| compound | symmetry | case | theory | remark | result |
|---|---|---|---|---|---|
| aqueous [Mn(OH)2(H2O)3] complex | - | distorted trigonal bipyramidal, sextet | B3LYP-D4/C-PCM with no outer waters | - | O-H bond length of the most positive H 0.971 Å; zero-point energy 246.3 kJ/mol; coordination number of Mn 5 |
| initially bare amorphous InGaZnO4, after replacing 6.0 O per nm² by 2 Cl each | - | 1.16 nm² cell | r²SCAN+rVV10 | a rebuilt layer, which a real surface needn't reach; one patch of a glass that a learned potential made | mean Bader charge before the modification (lifted surface Ga bonded to 3 Cl of the added atoms) 1.89 e; mean Bader charge after the modification (lifted surface Ga bonded to 3 Cl of the added atoms) 1.73 e; mean length of the intact back bonds to O before the modification (lifted surface Ga bonded to 3 Cl of the added atoms) 1.923 Å; mean length of the intact back bonds to O after the modification (lifted surface Ga bonded to 3 Cl of the added atoms) 1.910 Å |
| hexagonal LuNiP | P6_3/mmc | r2SCAN-relaxed structure | HSE06 + Boltzmann transport with a constant mean free path | the same calculation in r2SCAN missed its lab check | ordinary weak-field Hall coefficient at 295 K (negative if electron-like) (field along a) -2.73 ×10⁻¹⁰ m³/C; ordinary weak-field Hall coefficient at 295 K (negative if electron-like) (field along c) 8.98 ×10⁻¹⁰ m³/C; ordinary weak-field Hall coefficient at 295 K (negative if electron-like) (averaged over directions) 1.18 ×10⁻¹⁰ m³/C |
| an isolated pair of neutral K and Cu atoms | - | lowest electronic state found, spin-unrestricted | scalar-relativistic r²SCAN | - | expectation value of S² (0.5 Å apart) 2.01; expectation value of S² (0.6 Å apart) 2.01; expectation value of S² (0.7 Å apart) 0.00; expectation value of S² (0.8 Å apart) 0.00; expectation value of S² (0.9 Å apart) 0.00; expectation value of S² (1 Å apart) 0.00 |
| the gas-phase ligand exchange WH2Cp2 + Al(CH3)3 → WH2(CH3)Cp + Al(CH3)2Cp | - | - | PBE0-D3(BJ)//ωB97X-D3(BJ) | not checked against measurements; the saddle lies below the separated products; part of the path wasn't followed, so the barrier may be higher | activation enthalpy at 298 K (from separated reactants, singlet path) 132.2 kJ/mol |
| rock-salt YS | Fm-3m | (110) top surface, current along [1-10], single crystal with fully diffuse surfaces | r²SCAN + a Boltzmann size-effect model | not checked against measurements; its bulk resistivity comes from a calculation that missed its lab check | square-wire resistivity at 295 K (5 nm wide) 43.4 μΩ cm; square-wire resistivity at 295 K (10 nm wide) 32.9 μΩ cm; square-wire resistivity at 295 K (20 nm wide) 27.9 μΩ cm |
| cluster of 6 Al atoms on a WS2 monolayer | - | lowest-energy structure found, unreacted with the surface | HSE06+D3(BJ)//r²SCAN+rVV10 | the same calculation in r2SCAN+rVV10 missed its lab check; a larger cell may hold a lower, longer shape | binding energy per atom against free atoms (positive if bound) 2.34 eV; energy to split into adsorbed clusters of 4 and 2 atoms 2.42 eV |
| gas-phase reaction Mo(NtBu)2(Me-amd)2 + NH3 → Mo(NtBu)2(NH2)(Me-amd) + HMe-amd | - | Me-amd: N,N'-dimethylacetamidinato | transition-state theory on r²SCAN-D4//ωB97M-V | not checked against measurements; the saddle lies below the separated products; the barrier from the reactants' complex may be much higher | log10 of the rate per molecule in s⁻¹ under 100 Pa of the co-reactant (200 °C) -0.8; log10 of the rate per molecule in s⁻¹ under 100 Pa of the co-reactant (300 °C) -0.4; log10 of the rate per molecule in s⁻¹ under 100 Pa of the co-reactant (400 °C) -0.2 |